Simulation summary

CuYTe₂ (space group P3m1, No. 156)
functional: derived from a calculation of effective masses (r2SCAN on HSE06+D3's structure, without spin-orbit coupling)
r2SCAN contrast between electron and hole directions: 4.6

Zn3In2Te6 (space group R3)
functional: derived from a calculation of effective masses (r2SCAN on HSE06+D3's structure, without spin-orbit coupling)
r2SCAN contrast between electron and hole directions: 2.6

ScAgTe₂ (space group P3m1, No. 156)
functional: derived from a calculation of effective masses (r2SCAN on HSE06+D3's structure, without spin-orbit coupling)
r2SCAN contrast between electron and hole directions: 3.4

ordered TeI₀.₅Br₀.₅ (space group C2/m, No. 12)
functional: derived from a calculation of effective masses (r2SCAN on HSE06+D3's structure, without spin-orbit coupling)
r2SCAN contrast between electron and hole directions: 22.0